Crystal & Symmetry & System & Theory & Calculated band gap in the photodiode [eV] \\
\hline
monoclinic gallium telluride & - & - & HSE06, with r2SCAN's spin-orbit correction & 1.63 \\
AgBi$_3$O$_6$ & P2/m & - & HSE06, with r2SCAN's spin-orbit correction & 1.50 \\
La3YO6 & R-3 & wavelength: 850, thickness: 1000, diameter: 20, bias: 1, gap: HSE06, bands: hse06 & HSE06, with r2SCAN's spin-orbit correction & 5.37 \\
tin diselenide (SnSe$_2$) & P2$_1$/c & - & HSE06, with r2SCAN's spin-orbit correction & 2.27 \\